Computed values

formula; symmetry; system; method; result
C; Fd-3m; Ge on C's site next to interstitial C, charge -1, spin 1/2, about Cs symmetry, nucleus: C with 3 C at 1.33 to 1.44 Å and 1 Ge at 2.08 Å, part of the defect, 1.33 Å from the atom with the most spin; DD-PBE0 on HSE06 geometries; "isotropic ¹³C hyperfine coupling a -24.6 MHz; axial ¹³C hyperfine coupling b (A∥ = a + 2b) -2.25 MHz; net spin on the atom (in its Voronoi cell) 0.002 electrons"
4H-carborundum; #186; complex formed by Si-site vanadium and a C monovacancy, 4H polytype, charge 0, spin 1/2, on the hexagonal site of C and the hexagonal site of Si, about Cs symmetry, nucleus: C with 3 Si at 1.86 to 1.89 Å and 1 V at 2.05 Å, 2.05 Å from the atom with the most spin; HSE06; "isotropic ¹³C hyperfine coupling a -18.0 MHz; axial ¹³C hyperfine coupling b (A∥ = a + 2b) -0.62 MHz; net spin on the atom (in its Voronoi cell) -0.018 electrons; net s spin on the atom (in its PAW sphere) -0.003 electrons; net p spin on the atom (in its PAW sphere) -0.016 electrons"